OH-terminated amorphous SiO<sub>2</sub> (4.1 OH nm⁻²), reaction O-H* + MoCl5 → O-MoCl4* + HCl at a full inhibitor layer of pinacolborane (bound by HBpin + H* → BC6H12O2* + H2; 2.8 per nm²), less one molecule per cell,, 1.45 nm² cell, gas at 10 Pa | transition-state theory on rev-vdW-DF2//r2SCAN+rVV10 (remark: not checked against measurements; one patch of a glass that a learned potential made; the slab has a lower form; with estimated vibrations) | log₁₀ of the net reaction rate per surface site (s⁻¹) at 250 °C, side reactions ignored: -4.6 | log₁₀ of the net reaction rate per surface site (s⁻¹) at 400 °C, side reactions ignored: -3.7 | log₁₀ of the net reaction rate per surface site (s⁻¹) at 550 °C, side reactions ignored: -3.1
amorphous Si3N4 with 4.3 NH2 and 4.3 NH per nm², reaction N-H* + TiCl4 → N-TiCl3* + HCl at a full inhibitor layer of acetylacetone (enol) (bound by Hacac + NH2* → C5H7O2* + NH3; 3.4 per nm²), less one molecule per cell,, 1.16 nm² cell, gas at 10 Pa | transition-state theory on rev-vdW-DF2//r2SCAN+rVV10 (remark: not checked against measurements; its edge-sharing tetrahedra may be unusually reactive; one patch of a glass that a learned potential made; the slab has a lower form; with estimated vibrations) | log₁₀ of the net reaction rate per surface site (s⁻¹) at 150 °C, side reactions ignored: -15.3 | log₁₀ of the net reaction rate per surface site (s⁻¹) at 250 °C, side reactions ignored: -12.6 | log₁₀ of the net reaction rate per surface site (s⁻¹) at 350 °C, side reactions ignored: -10.8
bare Ru(0001), reaction [C6H6N]* + Hf(MeCp)2Me(OMe) → Me* + [C6H6N]Hf(MeCp)2(OMe)* (Hf(MeCp)2Me(OMe) = methoxo(methyl)bis(methylcyclopentadienyl)hafnium) at a full inhibitor layer of aniline (bound by aniline → C6H6N* + ½ H2; 1.9 per nm²), 1.57 nm² cell, gas at 10 Pa | transition-state theory on rev-vdW-DF2//r2SCAN+rVV10 (remark: not checked against measurements; the product can fall back, so it assumes a further step that takes 1 s; with estimated vibrations) | log₁₀ of the net reaction rate per surface site (s⁻¹) at 150 °C, side reactions ignored: -0.5 | log₁₀ of the net reaction rate per surface site (s⁻¹) at 250 °C, side reactions ignored: -3.1 | log₁₀ of the net reaction rate per surface site (s⁻¹) at 350 °C, side reactions ignored: -5.4
OH-terminated amorphous Al<sub>2</sub>O<sub>3</sub> (7.2 OH nm⁻²), reaction [C2H5S]* + Mo(CO)6 → [C2H5S]Mo(CO)5* + CO at a full inhibitor layer of ethanethiol (bound by EtSH + OH* → C2H5S* + H2O; 4.5 per nm²), less one molecule per cell,, 1.11 nm² cell, gas at 10 Pa | transition-state theory on r2SCAN+rVV10 (remark: not checked against measurements; one patch of a glass that a learned potential made; the slab has a lower form; with estimated vibrations) | log₁₀ of the net reaction rate per surface site (s⁻¹) at 150 °C, side reactions ignored: -7.8 | log₁₀ of the net reaction rate per surface site (s⁻¹) at 250 °C, side reactions ignored: -6.3 | log₁₀ of the net reaction rate per surface site (s⁻¹) at 350 °C, side reactions ignored: -5.2
pristine W(110), reaction HfCl4 → HfCl3* + Cl* at a full inhibitor layer of trimethylamine (bound by NMe3 → C3H8N* + ½ H2; 3.4 per nm²), less one molecule per cell,, 1.48 nm² cell, gas at 10 Pa | transition-state theory on r2SCAN+rVV10 (remark: not checked against measurements; the inhibitors move aside, over an unknown barrier; the product can fall back, so it assumes a further step that takes 1 s; with estimated vibrations) | log₁₀ of the net reaction rate per surface site (s⁻¹) at 150 °C, side reactions ignored: 4.2 | log₁₀ of the net reaction rate per surface site (s⁻¹) at 250 °C, side reactions ignored: 2.9 | log₁₀ of the net reaction rate per surface site (s⁻¹) at 350 °C, side reactions ignored: 0.3
amorphous HfO2 with 6.7 OH per nm², reaction O-H* + Hf(NMe2)4 → O-Hf(NMe2)3* + HNMe2 (Hf(NMe2)4 = tetrakis(dimethylamido)hafnium) at a full inhibitor layer of methanesulfonic acid (bound by MeSO3H + OH* → CH3SO3* + H2O; 4.2 per nm²), 1.19 nm² cell, gas at 10 Pa | transition-state theory on optB88-vdW//r2SCAN+rVV10 (remark: not checked against measurements; a surface atom is drawn up, over an unknown barrier; from a constrained structure, not a true saddle; one patch of a glass that a learned potential made; other bonds change too; the top may be a constrained point on the way into the layer; with estimated vibrations) | log₁₀ of the net reaction rate per surface site (s⁻¹) at 150 °C, side reactions ignored: -12.2 | log₁₀ of the net reaction rate per surface site (s⁻¹) at 250 °C, side reactions ignored: -11.3 | log₁₀ of the net reaction rate per surface site (s⁻¹) at 350 °C, side reactions ignored: -10.7